DFT results

crystal  system  theory  remark  result
amorphous Al2O3  Bi on Al's site, mean over sites  DFT-r2SCAN  the same calculation in HSE06 failed its lab check; a learned potential made the glass  transition level above valence band (+2/+1) -0.06 eV; transition level above valence band (+2/0) 0.08 eV
half-Heusler YPtSb  H_i  DFT-HSE06  -  transition level above valence band (+1/-1) 0.13 eV; transition level below conduction band (+1/-1) 0.66 eV